Calculated properties

Task: estimate the PBEsol result for RbKC2 (Cc).
Answer: energy relative to the Pmmn ordering 22.31 meV atom⁻¹